rev-vdW-DF2 gives the band of the rock of NH2 bonded to Si (the higher in wavenumber of 2 such; one mode per cell) at the reacting site before the step N-H* + SiMe3(NMe2) → N-SiMe3* + HNMe2 on NH$_2$/NH-terminated amorphous Si$_3$N$_4$ (4.3 NH$_2$/nm², 4.3 NH/nm²) (1.2 nm² cell) (remark: such values missed their lab check in r2SCAN+rVV10; one small patch, and a learned potential made the glass) a harmonic wavenumber of 926 cm-1.

HSE06 on r2SCAN geometries gives an O atom (bonded to 1 Ga and 3 Zn; 3.14 Å from the defect) at an O vacancy holding one H (charge +1; as H on metal; the missing O was bonded to 4 Zn; nearest metals Zn at 1.8 Å, Zn at 1.9 Å, Zn at 2.6 Å, Zn at 2.7 Å and Zn at 3.1 Å) in amorphous Ga-Zn-O with Ga:Zn = 1:5 (remark: such values missed their lab check; a learned potential made the glass) an oxygen-17 quadrupolar coupling C_Q of -3.58 MHz.

LAK on r2SCAN geometries gives an O atom (bonded to 3 Ga and 1 Zn; 2.94 Å from the defect) at an O vacancy holding one H (charge +1; as H on metal; the missing O was bonded to 1 In and 3 Ga; nearest metals Ga at 1.9 Å, Ga at 2.1 Å, Ga at 2.5 Å, In at 2.5 Å and Ga at 3.2 Å) in amorphous mixed oxide of indium, gallium and zinc in the atomic proportions 1:4:1 (remark: such values missed their lab check; a learned potential made the glass) an oxygen-17 quadrupolar coupling C_Q of 3.02 MHz.

harmonic transition-state theory on r2SCAN+rVV10//rev-vdW-DF2 gives the reaction Al(CH3CH(CH2)CH3)2* → Al(CH3CH(CH2)CH3)* + CH3CH(CH2)CH3* on Al-terminated Ni2Al3(10-11) (remark: the same calculation in rev-vdW-DF2 missed its lab check on barriers; the saddle has no imaginary mode on a rigid slab) a base-10 logarithm of the forward reaction rate constant in s⁻¹ at 200 °C of 10.7, a base-10 logarithm of the forward reaction rate constant in s⁻¹ at 300 °C of 11.0, a base-10 logarithm of the forward reaction rate constant in s⁻¹ at 400 °C of 11.2 and a 300 °C reverse rate constant per site at unit coverages, log10(k/s⁻¹) of 5.4.

harmonic transition-state theory on RPBE//rev-vdW-DF2 predicts that the reaction Al(CH3CH(CH2)CH3)2(Cp)* → Al(CH3CH(CH2)CH3)(Cp)* + CH3CH(CH2)CH3* on Al-terminated D023-ZrAl3(110) has a 300 °C reverse rate constant per site at unit coverages, log10(k/s⁻¹) of 4.9 and a log10 γ at 300 °C, γ = reaction probability per gas-surface collision of -11.6.

ωB97X-D3(BJ) predicts that the gas-phase formation of Al(CH$_3$)BrCl and CH$_4$ from Al(CH$_3$)$_2$Cl and HBr by protonolysis has an Al-Br distance (new bond, first product) of 2.24 Å, a MBO(Al–Br) for the new bond in the first product of 1.20, a Hirshfeld atomic charge of aluminum in product 1 of 0.53 e, a length of the newly formed H–C bond in the second product of 1.10 Å and a Mayer bond order (MBO) of the newly formed H–C bond in the second product of 1.00.

PBEsol gives the antimony impurity atom on the (111) facet of cubic Cu (Fm$\bar{3}$m) (unreconstructed, with the A step (close-packed, with a square microfacet), on the vicinal (557) surface with terraces 12.4 Å wide, one Sb per 7.6 Å of step, with Sb in place of a step-edge Cu atom) (remark: converged only to about 0.04 eV) a work function minus that of the bare surface of 0.04 eV.

r2SCAN molecular dynamics gives one impact of a neutral 50 eV Ar atom on bare TiN(100) (incident at 75° from the normal, on a line that passes 1.24 Å from N at the top and 1.97 Å from Ti 0.2 Å below the top, slab at 0 K, depths below the host's highest atom, negative above it) (remark: one trajectory, not a mean) a nearest-neighbor distance of the projectile at t = 0.8 fs of 4.33 Å, a nearest-neighbor distance of the projectile at t = 5 fs of 4.19 Å, a nearest-neighbor distance of the projectile at t = 9.2 fs of 4.08 Å, a nearest-neighbor distance of the projectile at t = 13.4 fs of 3.92 Å, a nearest-neighbor distance of the projectile at t = 17.6 fs of 3.69 Å and a nearest-neighbor distance of the projectile at t = 21.8 fs of 3.48 Å.